Simulation summary

1. hexagonal boron nitride (BN) (P$\bar{6}$m2), two-dimensional (2D) nanosheet, 2 layers thick: LDA (remark: doubtful) ionization energy 6.14 eV
2. trigonal SrCu$_{2}$As$_{2}$ (P$\bar{3}$m1), S at the As position (S$_\text{As}$), 16.7% S substitution: LDA DOS near E$_{F}$ (about ±0.4 eV) 0.608 states/eV per atom
3. rhombohedral Cd$_{2}$HgZn$_{2}$S$_{5}$(11$\bar{2}$0) surface (R3m), film 8.0 angstroms in thickness: HSE03 computed lowest direct band-gap energy E$_{dir}$ 2.406 eV
4. half-Heusler ZrCoBi, neutral Zr vacancy (V$_\text{Zr}$), relative to the pure elements, supercell of 24 atoms: MACE-MPA-0 (machine-learned potential) formation energy E$_{f}$ 2.40 eV